Calculated properties

At the transition-state theory on RPBE//r2SCAN+rVV10 level, the reaction O-SiHMe2* + O3 → O-SiHMe(OOOMe)* (oxidant's insertion; following O-H* + SiH2Me2 → O-SiHMe2* + H2; the grafted Si is bonded to one O of the surface) on α-cristobalite SiO2(101) surface with a single-silanol density of 4.9 nm⁻² (surface cell area 1.63 nm²) (remark: not checked against measurements; a lower path may exist; a spin crossing wasn't calculated; one determinant describes ozone poorly; other bonds change too) shows a base-10 logarithm of the per-site rate (s⁻¹, per free site) of barrier crossing from the gas at 1 Torr and 100 °C of -13.4, a base-10 logarithm of the per-site rate (s⁻¹, per free site) of barrier crossing from the gas at 1 Torr and 200 °C of -10.2, a base-10 logarithm of the per-site rate (s⁻¹, per free site) of barrier crossing from the gas at 1 Torr and 300 °C of -8.0 and a base-10 logarithm of the per-site rate (s⁻¹, per free site) of barrier crossing from the gas at 1 Torr and 400 °C of -6.5.

At the transition-state theory on RPBE//r2SCAN+rVV10 level, the etch step (*Ge)(*GeH)2GeH + CF2(g) → (*Ge)(*GeH)GeH-CF2-*GeH (CF2 inserting into the Ge-Ge chain bond) on H-terminated Ge(110) (one H per surface Ge atom) (1.36 nm² supercell) (remark: r2SCAN+rVV10 missed its lab check on barriers; a barrierless path may exist) shows a log10 reaction rate (s⁻¹ per free site, from gas, 1 Torr, 25 °C) of -14.3, a log10 reaction rate (s⁻¹ per free site, from gas, 1 Torr, 250 °C) of -7.5 and a log10 reaction rate (s⁻¹ per free site, from gas, 1 Torr, 600 °C) of -3.8.

According to transition-state theory on HSE06-D3(BJ)//r2SCAN+rVV10 with a ωB97M-V cluster correction, the etch step (*Si)(*SiH)2Si(OCH3) + H2O(g) → (*Si)(*SiH)Si(OCH3)(OH) + *SiH2 (H2O breaking the Si-Si chain bond) on H-terminated Si(110) (one H per surface Si atom) (1.25 nm² supercell) (remark: r2SCAN+rVV10 missed its lab check on barriers) has a log10 reaction rate (s⁻¹ per free site, from gas, 1 Torr, 25 °C) of -32.4, a log10 reaction rate (s⁻¹ per free site, from gas, 1 Torr, 250 °C) of -17.6, a log10 reaction rate (s⁻¹ per free site, from gas, 1 Torr, 600 °C) of -9.5 and a log10 k (k in s⁻¹, reaction from the adsorbed state, 25 °C) of -25.4.